Computed values

cubic trivanadium silicide was studied in r2SCAN meta-GGA, where its field gradient Vzz (V) equals 2.81 ×10²¹ V/m², its field gradient's asymmetry (V) equals 0.00, its quadrupole coupling size (V) equals 3.54 MHz, its highest NQR line (V) equals 0.758 MHz and its field gradient Vzz (Si) equals 0.00 ×10²¹ V/m².
Sr$_{2}$Pd$_{3}$PtSn$_{4}$ (P$\bar{4}$m2, #115) was studied in r2SCAN meta-GGA, where its resistivity times mean free path along worst axis equals 40.1 ×10⁻¹⁶ Ω m².
K$_{2}$Tl$_{3}$GaI$_{6}$ (C2/m, #12) was studied in r2SCAN+rVV10, where its electrons per atom (filled shells, K 3p) equals 6.0, its band centre from the valence band top (filled shells, K 3p) equals -13.31 eV, its electrons per atom (filled shells, Tl 6s) equals 2.0, its band centre from the valence band top (filled shells, Tl 6s) equals -4.23 eV, its electrons per atom (filled shells, Tl 6p) equals 0.9 and its electrons per atom (filled shells, Ga 4s) equals 2.0.
Nb$_{2}$PdIn (Pmma, #51) was studied in r2SCAN meta-GGA, where its reflectance (450 nm) equals 56 %, its reflectance (550 nm) equals 55 %, its reflectance (633 nm) equals 57 % and its reflectance (650 nm) equals 57 %.
Within GW (G0W0 from r2SCAN), Y$_{2}$Ni$_{2}$O$_{7}$ (Fd$\bar{3}$m, #227) is found to have a quasiparticle weight at valence top of 0.66 and a quasiparticle weight at conduction bottom of 0.66.
Within HSE06 hybrid DFT, K$_{2}$Ge$_{3}$Cl$_{8}$ (C2/m, #12) is found to have a computed least direct gap of 4.04 eV and a computed band gap with spin-orbit coupling of 3.89 eV.
Within r2SCAN+rVV10, CaUAs2 (R-3m) is found to have a sizes of spin moments (with spin-orbit coupling, U) of 1.94 μB.
Within r2SCAN+rVV10 shifted to the HSE06 gap, HgAtF (P$\bar{1}$, #2) is found to have a refractive index at 589 nm (along b) of 1.99, a refractive index at 589 nm (at 12° from c) of 2.53 and a refractive index at 589 nm (at 20° from a) of 3.12.
Within r2SCAN meta-GGA, Mg6Co16Si7 (Fm-3m) is found to have a mean Bader basin volume (Mg) of 5.8 Å³, a mean Bader basin volume (Co) of 13.9 Å³ and a mean Bader basin volume (Si) of 13.9 Å³.
Ti$_{3}$In$_{2}$Ga (Cmmm, #65) was studied in r2SCAN meta-GGA, where its elastic constant (C11) equals 162 GPa, its elastic constant (C12) equals 82.6 GPa, its elastic constant (C13) equals 71.9 GPa, its elastic constant (C22) equals 163 GPa, its elastic constant (C23) equals 67.5 GPa and its elastic constant (C33) equals 139 GPa.
Within r2SCAN + spin-orbit coupling, SrH$_{4}$P$_{2}$O$_{6}$ (P$\bar{1}$, #2) is found to have a r2SCAN gap with the coupling of 7.30 eV.
Na$_{4}$Mg(SCN)$_{6}$ (P$\bar{3}$1c, #163) was studied in r2SCAN meta-GGA, where its energy above hull equals 93 meV/atom, its cohesive energy equals 4.68 eV/atom and its density equals 1.74 g/cm³.
Within r2SCAN+rVV10, WMoTeSe$_{3}$ (P3m1, #156) is found to have an elastic constant (C11) of 180 GPa, an elastic constant (C12) of 40.2 GPa, an elastic constant (C13) of 11.3 GPa, an elastic constant (C33) of 47.8 GPa, an elastic constant (C44) of 16.5 GPa and an elastic constant (C14) of 0.0 GPa.
Within r2SCAN meta-GGA, La3AgAu (Cmcm) is found to have a nearest neighbours (La–Ag) of 3.22 Å and a nearest neighbours (La–Au) of 3.24 Å.
Within r2SCAN+rVV10, AgAuAl$_{2}$Te$_{4}$ (I$\bar{4}$, #82) is found to have a bulk modulus of 54 GPa.
Within r2SCAN meta-GGA, LaFe$_{2}$Al$_{8}$ (Pbam, #55) is found to have a nearest neighbours (Fe–Al) of 2.33 Å, a nearest neighbours (Al–Al) of 2.62 Å and a nearest neighbours (La–Al) of 3.18 Å.